We ran transition-state theory on r2SCAN+rVV10 on the reaction [C2H3O2]* + Hf(NO3)4 → NO3* + [C2H3O2]Hf(NO3)3* at a full inhibitor layer of acetic acid (bound by AcOH + OH* → C2H3O2* + H2O; 6.7 per nm²), less one molecule per cell, on amorphous HfO2 with 6.7 OH/nm² (supercell area 1.19 nm², p_gas = 10 Pa) (remark: not checked against measurements; from a constrained structure, not a true saddle; one patch of a glass that a learned potential made; the product can fall back, so it assumes a further step that takes 1 s; with estimated vibrations) and found that its base-10 logarithm of the per-site net rate in s⁻¹ at 150 °C, assuming no competing reactions is -10.5, its base-10 logarithm of the per-site net rate in s⁻¹ at 250 °C, assuming no competing reactions is -9.9 and its base-10 logarithm of the per-site net rate in s⁻¹ at 350 °C, assuming no competing reactions is -10.9. When the reaction Hf(OiPr)4 → C12H27HfO4* + H* (by C-H scission; Hf(OiPr)4 = tetraisopropoxohafnium) at a full inhibitor layer of aniline (bound by aniline → C6H6N* + ½ H2; 5.4 per nm²) on clean Cu(111) surface (supercell area 1.48 nm², p_gas = 10 Pa) is calculated with transition-state theory on rev-vdW-DF2//r2SCAN+rVV10 (remark: not checked against measurements; a higher saddle may lie on the way; a surface atom is drawn up, over an unknown barrier; an unconfirmed saddle; assumes that the H is carried off; the inhibitors move aside, over an unknown barrier; with estimated vibrations), the base-10 logarithm of the per-site net rate in s⁻¹ at 150 °C, assuming no competing reactions is -23.6, the base-10 logarithm of the per-site net rate in s⁻¹ at 250 °C, assuming no competing reactions is -19.8 and the base-10 logarithm of the per-site net rate in s⁻¹ at 350 °C, assuming no competing reactions is -17.2. We ran transition-state theory on ωB97M-V//r2SCAN+rVV10 on the reaction [C8H17O3P]H* + Hf(NMe2)4 → [C8H17O3P]Hf(NMe2)3* + HNMe2 (Hf(NMe2)4 = tetrakis(dimethylamido)hafnium) at a full inhibitor layer of octylphosphonic acid (bound by OctPO3H2 + NH2* → PC8H18O3* + NH3; 4.3 per nm²), less one molecule per cell, on non-crystalline Si3N4 with 4.3 surface NH2 and 4.3 surface NH per square nanometer (supercell area 1.16 nm², p_gas = 10 Pa) (remark: not checked against measurements; from a constrained structure, not a true saddle; its edge-sharing tetrahedra may be unusually reactive; one patch of a glass that a learned potential made; the reference layer relaxed to a lower form; the slab has a lower form; with estimated vibrations) and found that its base-10 logarithm of the per-site net rate in s⁻¹ at 150 °C, assuming no competing reactions is -10.2, its base-10 logarithm of the per-site net rate in s⁻¹ at 250 °C, assuming no competing reactions is -9.6 and its base-10 logarithm of the per-site net rate in s⁻¹ at 350 °C, assuming no competing reactions is -9.1. We ran transition-state theory on rev-vdW-DF2//r2SCAN+rVV10 on the reaction O-[C8H11O2Si]* + MoO2Cl2 → O-MoOCl2(O[C8H11O2Si])* at a full inhibitor layer of trimethoxy(phenyl)silane (bound by SiPh(OMe)3 + H* → SiC8H11O2* + CH4O; 1.8 per nm²) on amorphous Al2O3 with 7.2 OH/nm² (supercell area 1.11 nm², p_gas = 10 Pa) (remark: not checked against measurements; a higher saddle may lie on the way; an unconfirmed saddle; one patch of a glass that a learned potential made; the product can fall back, so it assumes a further step that takes 1 s; the slab has a lower form; with estimated vibrations) and found that its base-10 logarithm of the per-site net rate in s⁻¹ at 250 °C, assuming no competing reactions is -6.5, its base-10 logarithm of the per-site net rate in s⁻¹ at 400 °C, assuming no competing reactions is -8.3 and its base-10 logarithm of the per-site net rate in s⁻¹ at 550 °C, assuming no competing reactions is -9.4. When the reaction MoCl5 → MoCl4* + Cl* at a full inhibitor layer of butanethiol (bound by BuSH → C4H9S* + ½ H2; 5.3 per nm²), less one molecule per cell, on (2×1) oxygen-covered W(110) surface (½ ML in threefold sites) (supercell area 1.70 nm², p_gas = 10 Pa) is calculated with transition-state theory on optB88-vdW//r2SCAN+rVV10 (remark: not checked against measurements; a product has no bond to the surface, and might desorb; an unconfirmed saddle; each molecule is taken to wait as the bound ion; the adsorbed precursor is ionized, so this holds only at about one per cell; the product can fall back, so it assumes a further step that takes 1 s; the reference layer relaxed to a lower form; with estimated vibrations), the base-10 logarithm of the per-site net rate in s⁻¹ at 250 °C, assuming no competing reactions is -2.5, the base-10 logarithm of the per-site net rate in s⁻¹ at 400 °C, assuming no competing reactions is -3.3 and the base-10 logarithm of the per-site net rate in s⁻¹ at 550 °C, assuming no competing reactions is -5.2. When the reaction [C5H14NSi]* + HfCl4 → Cl* + [C5H14NSi]HfCl3* at a full inhibitor layer of (dimethylamino)trimethylsilane (bound by SiMe3(NMe2) → SiC5H14N* + ½ H2; 2.2 per nm²) on clean Ru(10-10) surface (supercell area 0.92 nm², p_gas = 10 Pa) is calculated with transition-state theory on rev-vdW-DF2//r2SCAN+rVV10 (remark: not checked against measurements; a product has no bond to the surface, and might desorb; from a constrained structure, not a true saddle; its electronic state is in doubt; r2SCAN+rVV10's magnetism here may be an artefact; the product can fall back, so it assumes a further step that takes 1 s; with estimated vibrations), the base-10 logarithm of the per-site net rate in s⁻¹ at 150 °C, assuming no competing reactions is -10.1, the base-10 logarithm of the per-site net rate in s⁻¹ at 250 °C, assuming no competing reactions is -10.7 and the base-10 logarithm of the per-site net rate in s⁻¹ at 350 °C, assuming no competing reactions is -11.1. When the reaction N-H* + MoO2Cl2 → N-MoO2Cl* + HCl at a full inhibitor layer of butanethiol (bound by BuSH + NH2* → C4H9S* + NH3; 3.4 per nm²), less one molecule per cell, on dimerized Si(100)-(2×1) slab bearing one NH2 per dimer along one side of the row and one H per dimer along the other (supercell area 1.18 nm², p_gas = 10 Pa) is calculated with transition-state theory on HSE06-D3(BJ)//r2SCAN+rVV10 (remark: not checked against measurements; an unconfirmed saddle; with estimated vibrations), the base-10 logarithm of the per-site net rate in s⁻¹ at 250 °C, assuming no competing reactions is -0.6, the base-10 logarithm of the per-site net rate in s⁻¹ at 400 °C, assuming no competing reactions is -0.3 and the base-10 logarithm of the per-site net rate in s⁻¹ at 550 °C, assuming no competing reactions is -0.4. When the reaction [C2H5S]* + Ru(tmm)(CO)3 → [C2H5S]Ru(tmm)(CO)2* + CO (Ru(tmm)(CO)3 = tricarbonyl(trimethylenemethane)ruthenium) at a full inhibitor layer of diethyl disulfide (bound by Et2S2 → 2 C2H5S*; 2.8 per nm²) on bare TiN(100) surface (supercell area 1.78 nm², p_gas = 10 Pa) is calculated with transition-state theory on optB88-vdW//r2SCAN+rVV10 (remark: not checked against measurements; a higher saddle may lie on the way; from a constrained structure, not a true saddle; its electronic state is in doubt; other bonds change too; with estimated vibrations), the base-10 logarithm of the per-site net rate in s⁻¹ at 150 °C, assuming no competing reactions is -25.9, the base-10 logarithm of the per-site net rate in s⁻¹ at 250 °C, assuming no competing reactions is -21.4 and the base-10 logarithm of the per-site net rate in s⁻¹ at 350 °C, assuming no competing reactions is -18.3. We ran transition-state theory on rev-vdW-DF2//r2SCAN+rVV10 on the reaction Ru(tmm)(CO)3 → Ru(tmm)(CO)2* + CO (Ru(tmm)(CO)3 = tricarbonyl(trimethylenemethane)ruthenium) on (101) face of α-cristobalite (SiO2) bearing 4.9 OCH3 groups per square nanometer (supercell area 1.63 nm², p_gas = 10 Pa) (remark: this method missed its lab check on sticking probabilities) and found that its base-10 logarithm of the per-site net rate in s⁻¹ at 150 °C, assuming no competing reactions is -18.3, its base-10 logarithm of the per-site net rate in s⁻¹ at 250 °C, assuming no competing reactions is -14.9, its base-10 logarithm of the per-site net rate in s⁻¹ at 350 °C, assuming no competing reactions is -12.5 and its base-10 logarithm of the per-site net rate in s⁻¹ at 450 °C, assuming no competing reactions is -10.7. We ran transition-state theory on r2SCAN+rVV10 on the reaction MoOCl3* + H2 → MoHCl3(OH)* on disordered RuO2 layer on Ru(0001), with 3.8 OH per nm² (a model of ruthenium's native oxide), carrying the product of O-H* + MoOCl4 → O-MoOCl3* + HCl (supercell area 1.57 nm², p_gas = 10 Pa) (remark: not checked against measurements; one patch of a glass that a learned potential made; the product can fall back, so it assumes a further step that takes 1 s; with estimated vibrations) and found that its base-10 logarithm of the per-site net rate in s⁻¹ at 150 °C, assuming no competing reactions is -15.5, its base-10 logarithm of the per-site net rate in s⁻¹ at 250 °C, assuming no competing reactions is -14.8, its base-10 logarithm of the per-site net rate in s⁻¹ at 350 °C, assuming no competing reactions is -14.4 and its base-10 logarithm of the per-site net rate in s⁻¹ at 450 °C, assuming no competing reactions is -14.0. When the reaction HfCp2Me2 → C12H15Hf* + H* (by C-H scission; HfCp2Me2 = bis(cyclopentadienyl)dimethylhafnium) on clean Co(0001) surface (supercell area 0.84 nm², p_gas = 10 Pa) is calculated with transition-state theory on r2SCAN+rVV10 (remark: this method missed its lab check on sticking probabilities; assumes that the H is carried off; crowded by its periodic images; other bonds change too), the base-10 logarithm of the per-site net rate in s⁻¹ at 150 °C, assuming no competing reactions is 4.1, the base-10 logarithm of the per-site net rate in s⁻¹ at 250 °C, assuming no competing reactions is 4.1, the base-10 logarithm of the per-site net rate in s⁻¹ at 350 °C, assuming no competing reactions is 4.1 and the base-10 logarithm of the per-site net rate in s⁻¹ at 450 °C, assuming no competing reactions is 4.0. When the reaction O-H* + Ru(PhEt)(Et-chd) → O-Ru(Et-chd)(PhEt·H)* (Ru(PhEt)(Et-chd) = (1-ethyl-1,4-cyclohexadiene)(ethylbenzene)ruthenium) on a-MoO3 surface (4.1 OH nm⁻²) representing the native oxide of molybdenum (supercell area 1.46 nm², p_gas = 10 Pa) is calculated with transition-state theory on HSE06-D3(BJ)//r2SCAN+rVV10 (remark: r2SCAN+rVV10 missed its lab check on sticking probabilities; a higher saddle may lie on the way; a lower path may exist; one patch of a glass that a learned potential made; the product can fall back, so it assumes a further step that takes 1 s; with estimated vibrations), the base-10 logarithm of the per-site net rate in s⁻¹ at 150 °C, assuming no competing reactions is -9.9, the base-10 logarithm of the per-site net rate in s⁻¹ at 250 °C, assuming no competing reactions is -8.1, the base-10 logarithm of the per-site net rate in s⁻¹ at 350 °C, assuming no competing reactions is -6.9 and the base-10 logarithm of the per-site net rate in s⁻¹ at 450 °C, assuming no competing reactions is -7.0. When the reaction [O]* + MoF6 → F* + [O]MoF5* at a full inhibitor layer of acetic acid (bound by AcOH → C2H3O* + O* + ½ H2; 3.9 per nm²) on bare Mo(110) (1.54 nm² cell, gas at 10 Pa) is calculated with transition-state theory on optB88-vdW//r2SCAN+rVV10 (remark: not checked against measurements; other bonds change too; the adsorbed precursor is ionized, so this holds only at about one per cell; the product can fall back, so it assumes a further step that takes 1 s; what leaves is a radical; with estimated vibrations), the base-10 logarithm of the per-site net rate in s⁻¹ at 250 °C, assuming no competing reactions is 3.8, the base-10 logarithm of the per-site net rate in s⁻¹ at 400 °C, assuming no competing reactions is 0.4 and the base-10 logarithm of the per-site net rate in s⁻¹ at 550 °C, assuming no competing reactions is -1.9. When the reaction MoO2Cl2 → MoO2Cl* + Cl* at a full inhibitor layer of (dimethylamino)trimethylsilane (bound by SiMe3(NMe2) → SiC5H14N* + ½ H2; 2.0 per nm²), less one molecule per cell, on β-Mo2N-type W2N(001), tetragonal, bare (supercell area 1.46 nm², p_gas = 10 Pa) is calculated with transition-state theory on optB88-vdW//r2SCAN+rVV10 (remark: not checked against measurements; its electronic state is in doubt; the product can fall back, so it assumes a further step that takes 1 s; the slab has a lower form; with estimated vibrations), the base-10 logarithm of the per-site net rate in s⁻¹ at 250 °C, assuming no competing reactions is 2.6, the base-10 logarithm of the per-site net rate in s⁻¹ at 400 °C, assuming no competing reactions is 2.2 and the base-10 logarithm of the per-site net rate in s⁻¹ at 550 °C, assuming no competing reactions is 1.9.